At the r2SCAN level, monoclinic NiRu3As8 in P2/m, #10 shows a mean Bader basin volume (Ni) of 11.4 Å³, a mean Bader basin volume (Ru) of 15.6 Å³ and a mean Bader basin volume (As) of 17.8 Å³.
At the r2SCAN level, orthorhombic Ti6Fe5Ga in Immm, #71 shows a resistivity times mean free path along worst axis of 18.6 ×10⁻¹⁶ Ω m² and a spin polarisation of current of 59 %.